At the vdW-DF-C09 level, Mg4Zn2S3Te3 [Cm] shows a mean atomic volume of 26.4 Å3/atom.
According to DFT (PBEsol), a (110) film of AuCu (about 10 Å thick, with Ni for the outermost Au) (remark: doubtful) has a D(E) averaged from about 0.2 eV below to about 0.2 eV above EF of 0.484 states/eV per atom.